Computed values

formula	theory	total width of the hyperbolic bands [cm^-1]	minimum optical vibrational frequency [cm^-1]
alpha-BiB3O6	r²SCAN+D3	608	135